Al4CdMgO8 (space group F-43m, no. 216) by r2SCAN meta-GGA -> volume 10.0 Å³ per atom
Ga2AlP3 (space group I-4m2, no. 119), +3% (001) biaxial strain by SevenNet-l3i5 (machine-learned potential) -> energy relative to the unstrained cell 12.18 meV/atom, mean in-plane stress, positive in tension 3.083 GPa
IrLaPb2O6 (space group R-3, no. 148) by MACE-MPA-0 (machine-learned potential) (remark: without LO-TO splitting) -> top optical phonon 611 cm⁻¹
α-TeVO4 (space group P21/c) by DFT (PBE) -> mean electron mass 2.45 electron masses
PtZrSi2 (space group Pmn21, no. 31), +2.4% biaxial strain in (010), no Poisson relaxation by DFT (PBE) -> theoretical band gap 0.00 eV
Nb4CN3 (space group P-3m1), -0.8% biaxial strain in the (11-20) plane by DFT (PBEsol) -> density of states within about 0.2 eV of the Fermi level 0.297 states/eV per atom, energy relative to the unstrained cell 3.136 meV/atom, mean in-plane stress, positive in tension -5.721 GPa
half-Heusler SnAuHo, +1% (001) biaxial strain by MACE-MPA-0 (machine-learned potential) -> energy relative to the unstrained cell 2.134 meV/atom, mean in-plane stress, positive in tension 1.355 GPa
SbVS4 (space group P63/mmc, no. 194), cell parameters taken from SbVSe4 by optB86b-vdW -> density of states within about 0.4 eV of the Fermi level 0.678 states/eV per atom, spin polarisation near the Fermi level 53.39 %, largest spin moment on one atom 1.122 μB
AlRuBi2O6 (space group I4/m, no. 87) by DFT (PBE) -> density of states within about 0.2 eV of the Fermi level 0.493 states/eV per atom, spin polarisation near the Fermi level -88.23 %, largest spin moment on one atom 0.611 μB
CrDy3Mg2S8 (space group R-3m, no. 166) by DFT (PBE) (remark: 4f levels left out) -> theoretical gap between filled and empty bands at the mesh's k-points, which can be wider than the band gap (0 if under 0.1 eV) 1.40 eV
β-brass (ZnCu) (space group Pm-3m, no. 221) by DFT (PBE) -> density of states within about 0.2 eV of the Fermi level 0.247 states/eV per atom
Hg2Ca2AsSb (space group P4mm) by DFT (PBEsol) -> density of states within about 0.2 eV of the Fermi level 0.180 states/eV per atom